Calculated properties

formula; case; method; remark; result
3-layer stack of BN in Ab Bc Ca stacking; registry given bottom first, anions in caps, symmetric dual-gate FET doping, electronic T = 300 K, frozen ions; LDA; "not checked against measurements; rough if the carriers fill a light pocket"; "E_F relative to the VBM (p_s = 3×10¹³ cm⁻²) 1 meV; E_F relative to the VBM (p_s = 1×10¹³ cm⁻²) 26 meV; E_F relative to the VBM (p_s = 0.3×10¹³ cm⁻²) 54 meV"
3-layer WS2 with AbA CaC AbA stacking; registry given bottom first, anions in caps, symmetric dual-gate FET doping, electronic T = 300 K, frozen ions; rev-vdW-DF2 with spin-orbit coupling; "not checked against measurements; rough if the carriers fill a light pocket"; "E_F relative to the VBM (p_s = 3×10¹³ cm⁻²) -91 meV; E_F relative to the VBM (p_s = 1×10¹³ cm⁻²) -21 meV; E_F relative to the VBM (p_s = 0.3×10¹³ cm⁻²) 22 meV; E_F − E_CBM at an electron doping of 0.3×10¹³ cm⁻² -50 meV; E_F − E_CBM at an electron doping of 1×10¹³ cm⁻² -14 meV; E_F − E_CBM at an electron doping of 3×10¹³ cm⁻² 30 meV"
bilayer H-MoTe2 with 3R-type AbA BcB stacking; registry given bottom first, anions in caps, symmetric dual-gate FET doping, electronic T = 300 K, frozen ions; LDA; "not checked against measurements; rough if the carriers fill a light pocket"; "E_F relative to the VBM (p_s = 3×10¹³ cm⁻²) 16 meV; E_F relative to the VBM (p_s = 1×10¹³ cm⁻²) 50 meV; E_F relative to the VBM (p_s = 0.3×10¹³ cm⁻²) 82 meV; E_F − E_CBM at an electron doping of 0.3×10¹³ cm⁻² -78 meV; E_F − E_CBM at an electron doping of 1×10¹³ cm⁻² -45 meV; E_F − E_CBM at an electron doping of 3×10¹³ cm⁻² -10 meV"